Calculated properties

SrCu2Si2 (space group I4/mmm)
functional: r²SCAN
remark: not checked against measurements
fraction of the Fermi surface area on open sheets: 89 %
fraction of the total Fermi surface area in closed hole pockets: 11 %

LuRh3B2 (space group P6/mmm)
functional: r²SCAN
remark: not checked against measurements
fraction of the Fermi surface area on open sheets: 80 %
fraction of the total Fermi surface area in closed electron pockets: 18 %
fraction of the total Fermi surface area in closed hole pockets: 1 %

AuAl (space group P21/m)
functional: r²SCAN
remark: not checked against measurements
fraction of the Fermi surface area on open sheets: 100 %

C40 NbSi2
functional: r²SCAN
remark: not checked against measurements
fraction of the Fermi surface area on open sheets: 84 %
fraction of the total Fermi surface area in closed hole pockets: 16 %

Ti2PbC (space group P63/mmc)
functional: r²SCAN
remark: not checked against measurements
fraction of the Fermi surface area on open sheets: 94 %
fraction of the total Fermi surface area in closed electron pockets: 6 %

L12 Al3Sc
functional: r²SCAN
remark: not checked against measurements
fraction of the Fermi surface area on open sheets: 65 %
fraction of the total Fermi surface area in closed electron pockets: 35 %

LiAg2Ge (space group Fm-3m)
functional: r²SCAN
remark: not checked against measurements
fraction of the Fermi surface area on open sheets: 94 %
fraction of the total Fermi surface area in closed hole pockets: 6 %

Pt2CuIn (space group P4/mmm)
functional: r²SCAN
remark: not checked against measurements
fraction of the total Fermi surface area in closed hole pockets: 59 %
fraction of the Fermi surface area on open sheets: 31 %
fraction of the total Fermi surface area in closed electron pockets: 10 %

hexagonal WC
functional: r²SCAN
remark: not checked against measurements
fraction of the total Fermi surface area in closed electron pockets: 33 %
fraction of the total Fermi surface area in closed hole pockets: 67 %

NiAs-type PtPb
functional: r²SCAN
remark: not checked against measurements
fraction of the Fermi surface area on open sheets: 95 %
fraction of the total Fermi surface area in closed electron pockets: 5 %

YCo2B2 (space group I4/mmm)
functional: r²SCAN
remark: not checked against measurements
fraction of the total Fermi surface area in closed hole pockets: 90 %
fraction of the total Fermi surface area in closed electron pockets: 10 %

AgAuZn2 (space group Fm-3m)
functional: r²SCAN
remark: not checked against measurements
fraction of the Fermi surface area on open sheets: 86 %
fraction of the total Fermi surface area in closed hole pockets: 14 %

beta1-Cu3Al (space group Fm-3m)
functional: r²SCAN
remark: not checked against measurements; the lattice has imaginary phonons at 295 K in one or more functionals
fraction of the Fermi surface area on open sheets: 85 %
fraction of the total Fermi surface area in closed hole pockets: 15 %

beta-LiPb (space group Pm-3m)
functional: r²SCAN
remark: not checked against measurements; the lattice has imaginary phonons at 295 K in one or more functionals
fraction of the Fermi surface area on open sheets: 67 %
fraction of the total Fermi surface area in closed electron pockets: 18 %
fraction of the total Fermi surface area in closed hole pockets: 15 %

MAX-phase V2GaC
functional: r²SCAN
remark: not checked against measurements
fraction of the Fermi surface area on open sheets: 96 %
fraction of the total Fermi surface area in closed electron pockets: 4 %

ZrNi2Al5 (space group I4/mmm)
functional: r²SCAN
remark: not checked against measurements
fraction of the Fermi surface area on open sheets: 85 %
fraction of the total Fermi surface area in closed hole pockets: 13 %

WAlB MAB phase
functional: r²SCAN
remark: not checked against measurements
fraction of the Fermi surface area on open sheets: 92 %
fraction of the total Fermi surface area in closed hole pockets: 5 %
fraction of the total Fermi surface area in closed electron pockets: 3 %

LiIrAl2 (space group Fm-3m)
functional: r²SCAN
remark: not checked against measurements
fraction of the Fermi surface area on open sheets: 87 %
fraction of the total Fermi surface area in closed hole pockets: 13 %

MgPd5P (space group P4/mmm)
functional: r²SCAN
remark: not checked against measurements
fraction of the Fermi surface area on open sheets: 78 %
fraction of the total Fermi surface area in closed electron pockets: 4 %
fraction of the total Fermi surface area in closed hole pockets: 18 %

alpha′-Ag3In (space group Pm-3m)
functional: r²SCAN
remark: not checked against measurements
fraction of the Fermi surface area on open sheets: 49 %
fraction of the total Fermi surface area in closed hole pockets: 49 %
fraction of the total Fermi surface area in closed electron pockets: 2 %

AuCu3-type YIn3 (space group Pm-3m)
functional: r²SCAN
remark: not checked against measurements
fraction of the Fermi surface area on open sheets: 79 %
fraction of the total Fermi surface area in closed electron pockets: 21 %

MoIr3 (space group P63/mmc)
functional: r²SCAN
remark: not checked against measurements
fraction of the Fermi surface area on open sheets: 61 %
fraction of the total Fermi surface area in closed hole pockets: 21 %
fraction of the total Fermi surface area in closed electron pockets: 17 %

Heusler Cu2ZrAl (space group Fm-3m)
functional: r²SCAN
remark: not checked against measurements
fraction of the Fermi surface area on open sheets: 100 %

Cu2Al3 (space group P-3m1)
functional: r²SCAN
remark: not checked against measurements
fraction of the Fermi surface area on open sheets: 79 %
fraction of the total Fermi surface area in closed hole pockets: 20 %